DFT results

Q: What does r2SCAN+rVV10 give for an S atom (in C2H5S; bonded to C, and to C of the surface; accepting an H bond from O) of reacted EtSH (split into C3H8S (with CH3 from the slab, with no bond to the surface) and H (on O)) on α-cristobalite SiO2(101) slab carrying 4.9 OCH3 per nm² of surface (coverage 0.61 per nm²) (remark: other products may be lower)?
A: The bond length S-C is 1.82 Å, the bond length S-C (to the surface) is 1.80 Å, the hydrogen-bond length from H to its acceptor (accepted from O) is 2.12 Å and the height above the adsorbate-free surface's top heavy atom is 1.3 Å.